First-principles data

* Ba3Ir4Sn4 in I-43m: r2SCAN states at the Fermi level per eV per atom of its element (Ba 5d) 0.51, states at the Fermi level per eV per atom of its element (Ir 5d) 0.71, states at the Fermi level per eV per atom of its element (Sn 5s) 0.067, states at the Fermi level per eV per atom of its element (Sn 5p) 0.45
* YHfRh in Pnma: r2SCAN states at the Fermi level per eV per atom of its element (Y 4d) 0.74, states at the Fermi level per eV per atom of its element (Hf 5d) 0.96, states at the Fermi level per eV per atom of its element (Rh 4d) 0.22
* Sr8Ga2Al in C2/m: r2SCAN states at the Fermi level per eV per atom of its element (Sr 4d) 0.30, states at the Fermi level per eV per atom of its element (Ga 4s) 0.008, states at the Fermi level per eV per atom of its element (Ga 4p) 0.20, states at the Fermi level per eV per atom of its element (Al 3p) 0.27
* La2Pd2Se in R-3m: r²SCAN+rVV10 states at the Fermi level per eV per atom of its element (La 5d) 0.17, states at the Fermi level per eV per atom of its element (La 4f) 0.017, states at the Fermi level per eV per atom of its element (Pd 4d) 0.041, states at the Fermi level per eV per atom of its element (Se 4p) 0.031
* Ti5TaSn2 in I4/mmm: r2SCAN states at the Fermi level per eV per atom of its element (Ti 3d) 0.92, states at the Fermi level per eV per atom of its element (Ta 5d) 0.50, states at the Fermi level per eV per atom of its element (Sn 5s) 0.010, states at the Fermi level per eV per atom of its element (Sn 5p) 0.23
* HfPd6In5 in Cmmm: r2SCAN states at the Fermi level per eV per atom of its element (Hf 5d) 0.71, states at the Fermi level per eV per atom of its element (Pd 4d) 0.17, states at the Fermi level per eV per atom of its element (In 5s) 0.072, states at the Fermi level per eV per atom of its element (In 5p) 0.27
* ZrAg3 in Pmmn: r2SCAN states at the Fermi level per eV per atom of its element (Zr 4d) 1.76, states at the Fermi level per eV per atom of its element (Ag 4d) 0.073
* CrRh6Ga in P4/mmm: r2SCAN states at the Fermi level per eV per atom of its element (Cr 3d) 0.83, states at the Fermi level per eV per atom of its element (Rh 4d) 0.85, states at the Fermi level per eV per atom of its element (Ga 4s) 0.11, states at the Fermi level per eV per atom of its element (Ga 4p) 0.11
* AuAsTe2 in P4/mmm: r²SCAN+rVV10 states at the Fermi level per eV per atom of its element (Au 5d) 0.18, states at the Fermi level per eV per atom of its element (As 4s) 0.036, states at the Fermi level per eV per atom of its element (As 4p) 0.49, states at the Fermi level per eV per atom of its element (Te 5s) 0.038, states at the Fermi level per eV per atom of its element (Te 5p) 0.43
* CrTa3Se6 in P6322: r2SCAN states at the Fermi level per eV per atom of its element (Cr 3d) 0.83, states at the Fermi level per eV per atom of its element (Ta 5d) 0.43, states at the Fermi level per eV per atom of its element (Se 4p) 0.094
* La2Ni2GeSi in P-6m2: r2SCAN states at the Fermi level per eV per atom of its element (La 5d) 0.69, states at the Fermi level per eV per atom of its element (La 4f) 0.098, states at the Fermi level per eV per atom of its element (Ni 3d) 0.99, states at the Fermi level per eV per atom of its element (Ge 4s) 0.023, states at the Fermi level per eV per atom of its element (Ge 4p) 1.00, states at the Fermi level per eV per atom of its element (Si 3p) 0.91
* La6Mg2CoN in I4/m: r2SCAN states at the Fermi level per eV per atom of its element (La 5d) 1.29, states at the Fermi level per eV per atom of its element (La 4f) 0.098, states at the Fermi level per eV per atom of its element (Co 3d) 0.47, states at the Fermi level per eV per atom of its element (N 2p) 0.11
* Y2Pd3CuSn4 in P-4m2: r2SCAN states at the Fermi level per eV per atom of its element (Y 4d) 0.69, states at the Fermi level per eV per atom of its element (Pd 4d) 0.21, states at the Fermi level per eV per atom of its element (Cu 3d) 0.11, states at the Fermi level per eV per atom of its element (Sn 5s) 0.064, states at the Fermi level per eV per atom of its element (Sn 5p) 0.37
* La6IrPt2N in P21/c: r2SCAN states at the Fermi level per eV per atom of its element (La 5d) 0.96, states at the Fermi level per eV per atom of its element (La 4f) 0.091, states at the Fermi level per eV per atom of its element (Ir 5d) 0.17, states at the Fermi level per eV per atom of its element (Pt 5d) 0.14, states at the Fermi level per eV per atom of its element (N 2p) 0.10
* Ca2Ni3Al9 in C2/c: r2SCAN states at the Fermi level per eV per atom of its element (Ca 3d) 0.28, states at the Fermi level per eV per atom of its element (Ni 3d) 0.14, states at the Fermi level per eV per atom of its element (Al 3p) 0.14
* Ca3Mg4Ga4 in Immm: r2SCAN states at the Fermi level per eV per atom of its element (Ca 3d) 0.54, states at the Fermi level per eV per atom of its element (Ga 4s) 0.019, states at the Fermi level per eV per atom of its element (Ga 4p) 0.97
* La2Ge5 in Cmmm: r2SCAN states at the Fermi level per eV per atom of its element (La 5d) 0.30, states at the Fermi level per eV per atom of its element (La 4f) 0.068, states at the Fermi level per eV per atom of its element (Ge 4s) 0.030, states at the Fermi level per eV per atom of its element (Ge 4p) 0.22
* LaY2Pt9 in R-3m: r2SCAN states at the Fermi level per eV per atom of its element (La 5d) 0.52, states at the Fermi level per eV per atom of its element (La 4f) 0.088, states at the Fermi level per eV per atom of its element (Y 4d) 0.51, states at the Fermi level per eV per atom of its element (Pt 5d) 0.60
* V6CoGa in Pm-3: r2SCAN states at the Fermi level per eV per atom of its element (V 3d) 1.28, states at the Fermi level per eV per atom of its element (Co 3d) 0.66, states at the Fermi level per eV per atom of its element (Ga 4s) 0.031, states at the Fermi level per eV per atom of its element (Ga 4p) 0.15
* TiNi4Ga in C2/m: r2SCAN states at the Fermi level per eV per atom of its element (Ti 3d) 0.65, states at the Fermi level per eV per atom of its element (Ni 3d) 0.45, states at the Fermi level per eV per atom of its element (Ga 4s) 0.052, states at the Fermi level per eV per atom of its element (Ga 4p) 0.24
* LaSc in P4/mmm: r2SCAN states at the Fermi level per eV per atom of its element (La 5d) 0.83, states at the Fermi level per eV per atom of its element (La 4f) 0.11, states at the Fermi level per eV per atom of its element (Sc 3d) 1.03
* In6SbO12 in R-3: r2SCAN states at the Fermi level per eV per atom of its element (In 5s) 0.004, states at the Fermi level per eV per atom of its element (In 5p) 0.005, states at the Fermi level per eV per atom of its element (Sb 5s) 0.00, states at the Fermi level per eV per atom of its element (Sb 5p) 0.002, states at the Fermi level per eV per atom of its element (O 2p) 0.62
* MgBi2 in C2/m: r²SCAN+rVV10 states at the Fermi level per eV per atom of its element (Bi 6s) 0.024, states at the Fermi level per eV per atom of its element (Bi 6p) 0.49
* SrCaCu2Si2 in P-3m1: r2SCAN states at the Fermi level per eV per atom of its element (Sr 4d) 0.46, states at the Fermi level per eV per atom of its element (Ca 3d) 0.47, states at the Fermi level per eV per atom of its element (Cu 3d) 0.27, states at the Fermi level per eV per atom of its element (Si 3p) 1.22
* La4FeBi2 in I4/mmm: r²SCAN+rVV10 states at the Fermi level per eV per atom of its element (La 5d) 0.79, states at the Fermi level per eV per atom of its element (La 4f) 0.10, states at the Fermi level per eV per atom of its element (Fe 3d) 0.52, states at the Fermi level per eV per atom of its element (Bi 6s) 0.009, states at the Fermi level per eV per atom of its element (Bi 6p) 0.094
* YPtGa2Al4 in P4/mmm: r2SCAN states at the Fermi level per eV per atom of its element (Y 4d) 0.27, states at the Fermi level per eV per atom of its element (Pt 5d) 0.041, states at the Fermi level per eV per atom of its element (Ga 4s) 0.018, states at the Fermi level per eV per atom of its element (Ga 4p) 0.16, states at the Fermi level per eV per atom of its element (Al 3p) 0.15
* Li2TiIr2ZnGa2 in P-4m2: r2SCAN states at the Fermi level per eV per atom of its element (Ti 3d) 1.29, states at the Fermi level per eV per atom of its element (Ir 5d) 0.49, states at the Fermi level per eV per atom of its element (Zn 3d) 0.019, states at the Fermi level per eV per atom of its element (Ga 4s) 0.050, states at the Fermi level per eV per atom of its element (Ga 4p) 0.58
* BaIrAl9 in P63/mmc: r2SCAN states at the Fermi level per eV per atom of its element (Ba 5d) 0.37, states at the Fermi level per eV per atom of its element (Ir 5d) 0.18, states at the Fermi level per eV per atom of its element (Al 3p) 0.27
* LaRuAl4Si2 in P4/mmm: r2SCAN states at the Fermi level per eV per atom of its element (La 5d) 0.32, states at the Fermi level per eV per atom of its element (La 4f) 0.18, states at the Fermi level per eV per atom of its element (Ru 4d) 0.39, states at the Fermi level per eV per atom of its element (Al 3p) 0.28, states at the Fermi level per eV per atom of its element (Si 3p) 0.18
* Ca3Mn2CmO8 in P4mm: r²SCAN+U states at the Fermi level per eV per atom of its element (Ca 3d) 0.004, states at the Fermi level per eV per atom of its element (Mn 3d) 0.22, states at the Fermi level per eV per atom of its element (Cm 6d) 0.004, states at the Fermi level per eV per atom of its element (Cm 5f) 0.005, states at the Fermi level per eV per atom of its element (O 2p) 0.033
* V6Cr3Mn in P21/m: r2SCAN states at the Fermi level per eV per atom of its element (V 3d) 0.68, states at the Fermi level per eV per atom of its element (Cr 3d) 0.55, states at the Fermi level per eV per atom of its element (Mn 3d) 0.37
* Co2PdTa4Se12 in C2/m: r²SCAN+rVV10 states at the Fermi level per eV per atom of its element (Co 3d) 0.049, states at the Fermi level per eV per atom of its element (Pd 4d) 0.015, states at the Fermi level per eV per atom of its element (Ta 5d) 0.13, states at the Fermi level per eV per atom of its element (Se 4p) 0.030